Simulation summary

We ran PBEsol+U on EuMnCoAs<sub>2</sub> (No. 119) and found that its largest spin moment on one atom is 6.710 μB. We ran DFT-PBE on a bismuth-for-tellurium substitution (Bi<sub>Te</sub>) (next to 3 Re) in MoRe<sub>3</sub>S<sub>4</sub>Te<sub>4</sub> (No. 160) (1/8 substitution) (remark: doubtful: the average over energy may be far from the value at the Fermi level itself, and can even change the other way) and found that its density of states within about 0.4 eV of the Fermi level is 0.291 states/eV per atom. When a neutral vanadium-on-tungsten antisite (site 2 of 2) in VW<sub>2</sub>NbS<sub>8</sub> (No. 25) (24-atom supercell, referenced to the pure elements) is calculated with DFT (LDA) (remark: doubtful: it includes the strain energy of another functional's geometry), the formation energy is 0.0 eV. We ran PET-OMAD-S (machine-learned potential) on ZrNiSi<sub>2</sub> (No. 31) and found that its volume is 14 Å³ per atom. When B27 TiSi (100) (16.3 Å slab) is calculated with DFT (LDA) (remark: doubtful: it includes the strain energy of another functional's geometry), the surface energy is 2.6 J/m². When a neutral lanthanum-site vacancy (V<sub>La</sub>) in a sheet of LaTe<sub>3</sub> (simulation box of 32 atoms) is calculated with DFT-PBE, the height between the outermost atoms is 9.589 Å, the mean outward shift of the defect site's first shell of neighbours is -0.025 Å and the largest shift of a host atom is 0.101 Å. When CsInSe<sub>3</sub> (010) (No. 14) (11.8 Å slab) is calculated with DFT (LDA) (remark: doubtful: it includes the strain energy of another functional's geometry), the surface energy is 0.2 J/m². We ran DFT-PBE on TiSnO<sub>4</sub> (No. 119) (remark: doubtful: it includes the strain energy of another functional's geometry) and found that its formation energy is -2.1 eV per atom. We ran DFT-PBE on ErTlSeTe (No. 160) (remark: doubtful) and found that its density of states within about 0.2 eV of the Fermi level is 1.475 states/eV per atom and its spin polarisation near the Fermi level is -82.71 %. We ran DFT-PBEsol on a cadmium-for-aluminum substitution (Cd<sub>Al</sub>) in Cu<sub>2</sub>GaAlO<sub>4</sub> (No. 12) (biaxial ε<sub>∥</sub> = +2.4% on (10-10), doping level 1/4) and found that its net spin moment of the cell is 1 μB and its largest spin moment on one atom is 0.082 μB. We ran DFT-PBE on MoCu<sub>2</sub>Al (110) (No. 123) (5.9 Å slab) and found that its mean distance to the nearest neighbour is 2.506 Å, its distance between the film's outermost nuclei is 4.440 Å and its shortest distance between two atoms is 2.430 Å. We ran PET-OMat-S (machine-learned potential) on ScCoTe (110) (No. 216) (10.7 Å slab) and found that its surface energy is 1.1 J/m². We ran r2SCAN+SOC on Ti4HfRuC2N4 (C2) (remark: doubtful: it includes the strain energy of another functional's geometry) and found that its energy of mixing from Ti2HfCN2 and Ti2RuCN2 in the Imm2 structure is 48.20 meV/atom. When Zr2S3Te (P3m1) is calculated with PBE+D3(BJ), the lattice constant a is 3.683 Å and the lattice constant c is 12.11 Å. We ran HSEsol on an iodine-for-selenium substitution (I<sub>Se</sub>) (site 2 of 3) in a sheet of W<sub>2</sub>Mo<sub>2</sub>S<sub>5</sub>Se<sub>3</sub> (dopant: I, 11.1%) and found that its calculated gap between filled and empty levels is 1.122 eV, its net spin moment of the cell is 1 μB and its largest spin moment on one atom is 0.777 μB. When a neutral iron-site vacancy (V<sub>Fe</sub>) in FeCo<sub>2</sub>NiB<sub>2</sub> (No. 8) (simulation box of 36 atoms) is calculated with DFT-PBEsol, the mean outward shift of the defect site's first shell of neighbours is -0.036 Å and the largest shift of a host atom is 0.083 Å. We ran DFT-PBE on Ga<sub>4</sub>AlN<sub>5</sub> (100) (No. 82) (10.6 Å slab) (remark: doubtful: the gap is so narrow that the bands may be crossed or inverted) and found that its calculated band gap is 0.1 eV. In the lab, Al0.2Ga0.8N (alloy, P63mc) shows an optical gap of 3.88 eV (film, n-type, on sapphire, from transmission cut-off near 320 nm, nominal composition, optical transmission). We ran DFT-PBE on Ti<sub>2</sub>Pd<sub>3</sub> (No. 63) and found that its density of states within about 0.2 eV of the Fermi level is 0.814 states/eV per atom. We ran DFT-PBE on FeCoB<sub>2</sub> (100) (No. 31) (9.0 Å slab) and found that its work function is 5.0 eV. We ran DFT (r2SCAN) on TaNb3Co8 (R3m) and found that its formation energy is 0.0 eV per atom. We ran revPBE on a sheet of Bi2AsSbSe3Te3 (remark: doubtful) and found that its hole mass (harmonic mean over directions) is 0.598 m_e. When a germanium-for-aluminum substitution (Ge<sub>Al</sub>) in CdInAlO<sub>4</sub> (No. 160) (1/4 substitution) is calculated with DFT-PBEsol, the lattice constant a is 3.336 Å, the lattice constant c is 27.16 Å, the mean distance from the doped site to its 5 nearest neighbours is 1.882 Å and the change in volume per atom is 1.548 %. We ran DFT (r2SCAN) on a neutral sulfur-site vacancy (V<sub>S</sub>) (site 2 of 2) in Mg<sub>2</sub>SnS<sub>3</sub> (No. 71) (simulation box of 30 atoms) and found that its mean outward shift of the defect site's first shell of neighbours is -0.078 Å and its largest shift of a host atom is 0.462 Å. We ran DFT-PBEsol on Mg<sub>4</sub>SnSiO<sub>8</sub> (No. 216) (remark: doubtful) and found that its hole mass (harmonic mean over directions) is 3.402 m_e. When a neutral silver-on-indium antisite (Ag<sub>In</sub>) in Ag<sub>3</sub>In (No. 164) (in the silver-rich limit, using a cell of 36 atoms) is calculated with DFT-PBEsol, the formation energy is -0.2 eV. When C40 VSi<sub>2</sub> (0001) (No. 181) (6.4 Å slab) is calculated with DFT-PBE, the surface energy is 2.1 J/m². When the (110) surface of PtCuO2 (Pmna) (6.6 Å film) is calculated with MACE-MPA-0 (machine-learned potential), the surface energy is 1.1 J/m². We ran DFT-PBE on NaBiZrTiO<sub>6</sub> (No. 8) and found that its density is 4.675 g/cm³, its mean distance to the nearest neighbour is 1.983 Å, its lattice constant a is 11.08 Å, its lattice constant b is 5.632 Å, its lattice constant c is 5.773 Å and its β of the conventional cell is 112.9 °. We ran BLYP on InCu<sub>3</sub>O<sub>2</sub> (0001) (No. 166) (6.5 Å slab) and found that its electron affinity is 3.5 eV. We ran DFT-PBEsol on a neutral aluminum-on-gallium antisite (Al<sub>Ga</sub>) in AlGaN<sub>2</sub> (No. 166) (28-atom supercell, referenced to the pure elements) (remark: doubtful: it includes the strain energy of another functional's geometry) and found that its formation energy is -2.3 eV. When a neutral tellurium-site vacancy (V<sub>Te</sub>) (next to 1 Hf and 2 Pt) in a sheet of HfPtSe<sub>2</sub>Te<sub>2</sub> (simulation box of 36 atoms) is calculated with DFT-PBE (remark: doubtful), the work function is 4.7 eV. When In substituting for Si in SiGe11 (P3m1) (1 in 4) is calculated with PET-OMat-S (machine-learned potential), the substitution energy is 0.6 eV.